Computed values

Crystal & Space group & Method & Remark & Energy of mixing from TaSn3S6Se2 and TaSn3Te6Se2 in the Pm structure [meV/atom] \\
\hline
TaSn3TeS5Se2 & Pm & DFT (LDA) & doubtful: it includes the strain energy of another functional's geometry & 22.53 \\